DFT results

Formula  Symmetry  Case  Functional  Remark  Magnetic moment [μ_B/atom]
Mn3Sn  Fm-3m  -  LDA  not the ground state  2.27
Co4FeGe  -  (100) surface slab, about 15 Å thick (on the ordered crystal's own axes)  HSE  -  1.74
Cl5CrFLa  I4mm  -  GGA-PBEsol  -  0.38
O6RuZn4  R-3c  -  GGA-PBEsol  -  0.18
FePd3  R-3m  (11-20) surface, 8.2 Å film  GGA-PBEsol  -  0.98
Li3CeSb2  P-3m1  (10-10) surface, 15.7 Å film  GGA-PBEsol  -  0.16
Co8NbTi6V  I4/mmm  -  GGA-PBEsol  -  0.47
Co3Cr(0001)  P63/mmc  3.9 Å film  GGA-PBEsol  doubtful  0.46
INpO  P4/nmm  isolated sheet, 1 layer  rVV10  -  1.33
Br2Cs2F2I2Ru  Fmmm  -  HSE  -  0.22
Mn3N2  -  (101) surface slab, about 11 Å thick, with Cd for the outermost Mn  HSE03  -  1.56
Nb2Co3Zn2  R-3m  -  r²SCAN  -  0.16
Co2Fe3Ni3(110)  P4mm  8.6 Å film  HSE  -  1.94
Co2FeNi2(11-20)  R3m  3.7 Å film  GGA-PBEsol  -  1.57
ordered Ba0.75Ca0.25  -  (110) surface slab, about 14 Å thick, with Eu for the outermost Ba  GGA-PBEsol  -  2.80
CeNi2P2  I4/mmm  (100) surface, 3.9 Å film  r²SCAN  -  0.23
MnS6Te2  C2/m  isolated sheet, 2 layers  HSE  -  0.33
C5Ti3V2  -  (010) surface slab, about 8 Å thick, with Cr for the outermost Ti  r²SCAN  -  0.24
β-Si2U(11-20)  -  6.0 Å film  GGA-PBEsol  -  0.67
BaCoLa2O12SrTe2  R3  -  r²SCAN  -  0.16
ClNdTe  P4/nmm  -  PBEsol+SOC  -  1.02
Ni4Pd3(11-20)  R3m  3.9 Å film  GGA-PBEsol  -  0.61
Fe5Mn3  Pmm2  -  LDA  -  0.00
AlMn2O6  -  (10-10) surface slab, about 8 Å thick (on the ordered crystal's own axes)  EV93  -  0.56
Au6Cd2Mn  C2/m  -  HSE  not the ground state  0.51
Co3Fe2Ge(10-10)  P-3m1  3.4 Å film  r²SCAN  -  1.90
CoNi2Si4V2(100)  I4mm  7.5 Å film  r²SCAN  -  0.22
Au2V  Cmcm  -  vdW-DF2  -  0.64
FePt2W(100)  I4/mmm  3.8 Å film  r²SCAN  -  0.74
CaFeGe2Ir(100)  I-4m2  4.1 Å film  HSE  -  0.57
NpOSe(100)  P4/nmm  9.5 Å film  GGA-PBEsol  -  1.00
CoCuRu(10-10)  P-3m1  8.9 Å film  r²SCAN  -  0.81